DFT results

crystal & symmetry & method & remark & formation enthalpy [eV/atom] \\
\hline
intermetallic ScCu$_4$In & No. 216 & MS2 & - & -0.3 \\
Li2MgZnN2 & R3m & RPA@r2SCAN & - & -0.6 \\
intermetallic Mo$_2$CuNi & No. 25 & HSE & - & 0.2 \\
intermetallic Hf$_2$PtNi & No. 38 & HSE & doubtful: it includes the strain energy of another functional's geometry & -0.9 \\
InAl5P4As2 & P3m1 & HSE & doubtful: it includes the strain energy of another functional's geometry & -0.6 \\
intermetallic Sc$_2$ZrZn$_3$ & No. 123 & GGA-PBEsol & - & -0.3 \\
InBNP & P3m1 & GGA-PBEsol & - & -0.2 \\
intermetallic BaPt$_2$Au$_3$ & No. 65 & optPBE-vdW & - & -0.5 \\
calcium scandium selenide (CaSc$_2$Se$_4$) & No. 97 & GGA-PBEsol & - & -1.5 \\
Pb$_2$CdO$_2$ICl & No. 8 & optPBE-vdW & - & -1.3 \\
hafnium molybdenum nitride (HfMoN$_2$) & No. 59 & GGA-PBEsol & - & -1.1 \\
KInF2Cl2 & P4/mmm & PET-MAD-S 1.6 (machine-learned potential) & - & -2.3 \\
rubidium iridium selenide (RbIrSe$_2$) & No. 160 & SevenNet-l3i5 (machine-learned potential) & - & -0.6 \\
Li2PbGeS4 & I-42m & r²SCAN & - & -1.0 \\
RbHgBiBr$_3$Cl$_3$ & No. 1 & DFT-LDA & doubtful: it includes the strain energy of another functional's geometry & -1.2 \\
ordered Sc$_{0.5}$In$_{0.5}$N & No. 8 & GGA-PBEsol & - & -0.9 \\
gold aluminum gallium oxide (Au$_3$AlGa$_2$O$_6$) & No. 12 & GGA-PBEsol & - & -1.5 \\
Mg3Sc2Fe & P4/mmm & MACE-MPA-0 (machine-learned potential) & - & -0.1 \\
intermetallic TiCo$_4$Ga & No. 216 & DFT-LDA & doubtful & -0.3 \\
Sr$_3$AlPO$_3$ & No. 194 & GGA-PBEsol & - & -2.2 \\
hafnium titanium indium carbide (Hf$_2$TiInC) & No. 123 & SCAN & - & -0.6 \\
strontium copper oxide (SrCu$_3$O$_4$) & No. 65 & TM & doubtful: it includes the strain energy of another functional's geometry & -1.1 \\
NaLi2S9 & Imm2 & PBEsol+D3(BJ) & doubtful: it includes the strain energy of another functional's geometry & -0.6 \\
cesium strontium cadmium chloride (Cs$_2$SrCdCl$_6$) & No. 225 & PET-OMAD-S (machine-learned potential) & - & -1.9 \\